Simulation summary

| crystal | space group | case | method | remark | result | measured |
|---|---|---|---|---|---|---|
| HfMoSi | Pnma | (010) facet, 5.2-Å-thick slab | DFT-PBE | - | mean density of states in a window of roughly ±0.2 eV centred on EF 0.924 states/eV per atom | - |
| BVCGe | R3m | sheet, 3 layers | PBE+D3(BJ) | - | mean density of states in a window of roughly ±0.2 eV centred on EF 0.514 states/eV per atom | - |
| wurtzite ZnO | P63mc | (10-10) facet, 8.5-Å-thick slab | DFT-PBE | - | E_vac − E_CBM 4.80 eV | electron affinity 4.6 eV (single crystal, (10-10) face, sputtered and annealed, extrapolated to time zero after annealing, ARUPS) |
| PtPdSi2 | P21/m | - | DFT-r2SCAN | - | mean density of states in a window of roughly ±0.2 eV centred on EF 0.233 states/eV per atom | - |
| SnGeSeTe | Pmc21 | free-standing 2D crystal, 2-layer stack | rev-vdW-DF2 | doubtful | ionization energy 4.44 eV | - |
| GaAl2As3 | Cm | neutral As vacancy (site 1 of 6), 36-atom cell, from the pure elements | PET-OMat-S (machine-learned potential) | - | formation energy E_f 3.50 eV | - |
| B1 CdO | - | (001) facet, 14.1-Å-thick slab | DFT-PBEsol | - | surface energy per unit area 0.68 J m⁻² | CdO (Fm-3m): mean surface energy 0.5 J/m² (rough surface enthalpy from heat of dissolution of powder, heat of solution calorimetry) |
| Ba8HfZrO12 | R-3 | - | DFT-PBEsol | - | average volume per atom 18.0 A^3/atom | - |